Calculated properties

Crystal & Symmetry & System & Theory & Result \\
\hline
V2Al3 & P4132 & - & r2SCAN+rVV10 & calculated bandgap energy 0.00 eV \\
AlPd$_{5}$Mg$_{2}$ & Pbam & - & vdW-DF2 & N(E) within ~0.4 eV of E$_{F}$ 0.233 states/eV per atom \\
Ta10Ge7 & P-31m & (10-11) surface, 8.4 Å film & PBEsol & surface energy 2.01 J/m² \\
HfGa$_{2}$CdO$_{6}$ & P$\bar{3}$m1 & - & MACE-MPA-0 (machine-learned potential) & ΔE$_{f}$ -2.27 eV atom⁻¹ \\
AgScF$_{4}$ & P2$_{1}$/c & (010) face, 7.8 Å thin film & PBEsol & ionization energy 6.53 eV \\
WHfSiGe3 & C2 & - & PBEsol & volume per atom 15.7 Å³/atom \\
IrLaCaSr$_{2}$ & P4/mmm & nickel incorporated on the iridium sublattice, 1/6 substitution & PBEsol & substitutional energy 0.75 eV \\
Cu$_{2}$Ti & P6/mmm & zirconium incorporated on the titanium sublattice, 1/9 substitution & r2SCAN & N(E) within ~0.4 eV of E$_{F}$ 0.657 states/eV per atom \\